Calculated properties

Q: What does RPBE on rescaled rev-vdW-DF2 geometries give for substitutional Cl at the Sc site 0.2 Å below the Al/Sc-terminated Al3Sc(111) surface (Cl relaxes off the site) (remark: the same calculation in rev-vdW-DF2 missed its lab check on pure metals)?
A: The substitution energy (Cl taken from gaseous HCl minus ½ H2, Sc returned to solid Sc) is 1.08 eV and the segregation energy (from the like site 4.9 Å deep, negative if this site is favored) is -3.46 eV.

Q: What does PBEsol + Landauer transport give for the fcc copper (001) junction containing 7 carbon atoms per square nanometre at the interface (listed from the bottom up, close-packed rows parallel) (remark: the same calculation in r2SCAN missed its lab check on sharp joins of pure metals; an idealized interface)?
A: The specific resistance is 0.491 fΩ m², the mean electron reflection probability is 35.3 % and the Landauer conductance per area is 0.7201 ×10¹⁵ S/m².

Task: estimate the PBEsol result for the band of the bend of NH bonded to Hf and Si (one mode per cell) at the reacting site after the step N-H* + Hf(NEtMe)4 → N-Hf(NEtMe)3* + HNEtMe on β-Si3N4(0001) with surface densities of 6.0 nm⁻² for NH2 and 6.0 nm⁻² for NH (1.5 nm² cell) (remark: not checked against measurements; the product may have lower forms; rough, from few k-points).
Answer: infrared intensity (per cell, summed over both in-plane directions) 140 km/mol

Q: What does r²SCAN+rVV10 give for lanthanum-doped o-HfO2 (Pbcn), dopant content 12.5% of cation sites, compensating oxygen-vacancy content 3.12% of oxygen sites (stress-free, one quasi-random Hf28La4O62 cell) (remark: not checked against measurements)?
A: The shortest edge of the pseudocubic cell is 5.081 Å, the middle edge of the pseudocubic cell is 5.172 Å and the longest edge of the pseudocubic cell is 5.426 Å.